Formula & Space group & Case & Method & Remark & Result \\
\hline
BaSr₂Pd₂ & Cmc2₁ & - & r²SCAN+D3(BJ)-ATM & - & DOS within ~0.2 eV of EF 0.443 states/eV per atom \\
(100)-oriented Fe₂Pd₃Ni surface & C2/m & slab thickness = 11.8 Å & HSE06 & - & net magnetic moment μ 1.45 μB per atom \\
NiGaO₃ & R3̄ & - & r2SCAN & - & bulk modulus B 220 GPa \\
MgLaNi2As2 & P-3m1 & - & r2SCAN & - & a 4.124 angstrom; c lattice constant 7.056 angstrom; mass per unit volume 6.876 g/cm^3; average nearest-neighbor distance ⟨dNN⟩ 2.566 angstrom; separation of the closest pair of atoms 2.408 angstrom \\
Ca₃Sc₃ZnS₈ & R3̄m & substitutional Te on the S site (Te_S) (6-fold site), 1 of 16 replaced & PET-OMAD-S (machine-learned potential) & - & substitutional energy 2.29 eV \\
Ti₂W₄CN₅ & P3m1 & neutral Ti vacancy (V_Ti) (next to 6 N), 48-atom cell, chemical potentials of the pure elements & PBEsol & - & formation energy E_f 3.21 eV \\
RbAgAu₂Se₂ & C2/m & - & SG4 & - & E_f -0.35 eV per atom \\
Hf₄SbAsP₂ & P6̄m2 & - & PBEsol & - & frequency of the lowest Γ-point optical mode (negative values denote imaginary frequencies) 80.12 1/cm \\
Al₆P₄AsSb & Pm & neutral As interstitial (Asᵢ), 48 atoms/cell & HSE06 & doubtful: a hybrid seldom loses a moment, so this one has probably kept a false state from its start & theoretical largest Eg near the Fermi energy 1.130 eV; theoretical energy separation between the highest filled and lowest empty states 0.000 eV; total magnetization of the cell 0.000 Bohr magnetons; maximum site-projected spin moment 0.000 Bohr magnetons \\
CsK₂Au₃C₆ & C2/m & - & PBEsol & doubtful: it relaxed to a cell whose proportions differ from the given one's by over 8% & electron effective mass 0.38 m₀ \\
Sc₂NbZn & P4/mmm & - & HSE06 & doubtful: it includes the strain energy of another functional's geometry & E_f -0.11 eV per atom \\
(110)-oriented Ca₂MgAu surface & P4/mmm & slab thickness = 10.2 Å & r²SCAN+SOC & - & work function Φ 2.82 eV \\